| crystal | theory | remark | result |
|---|---|---|---|
| cubic lanthanum monoselenide (100)/cubic LaZn(100) interface | r2SCAN+rVV10 | - | work of separation 1.42 J/m^2; shortest interatomic distance across the interface 2.63 Å; contact potential difference -1.68 eV |
| Fd-3m LuRh2(110) on P21/m HfSe3(001) | r2SCAN+rVV10 with HSE06 band edges | this method failed a lab check: a barrier's change between two metals on one substrate | n-SBH 0.01 eV; p-SBH 0.81 eV |
| orthorhombic Ru2Si(010) contact on orthorhombic gadolinium aluminate (001) | r2SCAN+rVV10 with HSE06 band edges | this method failed a lab check: a barrier's change between two metals on one substrate; 4f levels left out | n-SBH 2.99 eV; p-SBH 3.84 eV |
| cobalt(0001)/C49-type titanium disilicide (111) interface | r2SCAN+rVV10 | - | interlayer distance at the interface 1.67 Å |
| monoclinic hafnium oxide (11-1)/monoclinic lanthanum oxyorthosilicate (010) interface | r2SCAN+rVV10 | - | work of separation 1.11 J/m^2; shortest interatomic distance across the interface 2.09 Å; potential step due to the interface dipole 1.42 eV |
| R-3m Bi2Se3(0001) on P-421m BaSe3(100) | r2SCAN+rVV10 | - | work of separation 0.33 J/m^2; shortest interatomic distance across the interface 3.14 Å; potential step due to the interface dipole -0.19 eV |
| hafnium oxide covered by crystalline Ti3HfN4, with 7 interfacial O atoms per nm² | r2SCAN meta-GGA | a learned potential made the glass; this method failed its lab check | effective workfunction Φ_eff 5.193 eV |
| hexagonal NbAu2(10-11) contact on cubic indium oxide (110) | r2SCAN+rVV10 with HSE06 band edges | this method failed a lab check: a barrier's change between two metals on one substrate | n-SBH -0.32 eV; p-SBH 2.92 eV |
| B0.6Ga0.4O1.5–indium arsenide interface | r2SCAN meta-GGA | a learned potential made the glass; this method failed its lab check | density ρ of the insulating film 2.919 g/cm^3; electronic dielectric constant of the gate insulator 2.429 |
| dinickel boride/H-terminated diamond(001) contact | r2SCAN with HSE06 band edges | this method failed its lab check | n-SBH 4.95 eV; p-SBH 0.35 eV |
| tetragonal zirconium trialuminide (001)/cubic cobalt(II,III) oxide (100) interface | r2SCAN+rVV10 | this method failed a lab check: work of separation | work of separation 4.36 J/m^2 |
| crystalline Hf3Ti on amorphous HfO2 with 7 O/nm² between them | r2SCAN meta-GGA | a learned potential made the glass; this method failed its lab check | effective workfunction Φ_eff 3.557 eV |
| zinc(0001)/polar orthorhombic hafnia-type zirconia(110) interface | r2SCAN+rVV10 | - | interlayer distance at the interface 2.28 Å |
| Fm-3m LaMg3(111) on Fddd RuAl2(001) | r2SCAN+rVV10 | this method failed a lab check: work of separation | work of separation 2.45 J/m^2 |
| Hf5Si3/silicon(110) contact, with In segregation | r2SCAN with HSE06 band edges | this method failed its lab check | n-SBH 0.64 eV; p-SBH 0.48 eV |
| hexagonal zinc oxide (11-20) on tetragonal zinc germanium phosphide (100) | r2SCAN+rVV10 with HSE06 band edges | - | valence band offset E_v(ZnO) − E_v(ZnGeP2) -1.58 eV; conduction band offset E_c(ZnO) − E_c(ZnGeP2) -0.93 eV |
| monolayer WS2 on Ta(100) | r2SCAN+rVV10 with HSE06 band edges | the sheet didn't stay whole; this method failed a lab check: a barrier's change between two contacts, against spectra | n-SBH 0.696 eV; p-SBH 1.371 eV |
| cubic calcium fluoride (110)/monoclinic hafnium triselenide (001) interface | r2SCAN+rVV10 | - | work of separation 0.33 J/m^2; shortest interatomic distance across the interface 3.16 Å; potential step due to the interface dipole 0.06 eV |
| Si0.5Ti0.5O1.22N0.52–InGaP2 interface | r2SCAN meta-GGA | a learned potential made the glass; this method failed its lab check | density ρ of the insulating film 2.801 g/cm^3; electronic dielectric constant of the gate insulator 3.777 |
| palladium monosilicide/3C-SiC(001) contact | r2SCAN meta-GGA | - | interface energy per unit area 1.42 J/m^2 |
| Si0.7Ti0.3O2–indium phosphide interface | dielectric-dependent PBE0 | a learned potential made the glass; this method failed its lab check | calculated band-gap energy of the gate insulator 7.212 eV |
| NiAl(110) on Al-ended LiAlO2(101) (γ-LiAlO2 structure) | r2SCAN+rVV10 | this method failed a lab check: a work of adhesion's change between two substrates | work of separation 1.40 J/m^2; work of adhesion W_ad (at most 2γ_metal) 1.40 J/m^2; equilibrium contact angle 107 degrees |
| LaPt2/germanium(001) contact | r2SCAN with HSE06 band edges | this method failed its lab check | n-SBH 0.34 eV; p-SBH 0.31 eV |
| Al0.6875Ga0.3125As0.125P0.875/In0.0625Al0.9375P heterostructure grown on In0.0625Al0.9375P(001) | HSE06 with spin–orbit coupling | - | conduction band offset E_c(In0.0625Al0.9375P) − E_c(Al0.6875Ga0.3125As0.125P0.875) -0.160 eV; valence band offset E_v(Al0.6875Ga0.3125As0.125P0.875) − E_v(In0.0625Al0.9375P) 0.238 eV; calculated band gap of Al0.6875Ga0.3125As0.125P0.875 2.150 eV; calculated band gap of In0.0625Al0.9375P 2.228 eV |